Simulation summary

Formula	Symmetry	Theory	Result
H5Li4Rh	I4/mmm	r²SCAN	computed band gap 0.00 eV
AsCaIn2	Amm2	r2SCAN+rVV10	mean Bader charge (Ca) 1.41 e; mean Bader charge (In) 0.01 e; mean Bader charge (As) -1.42 e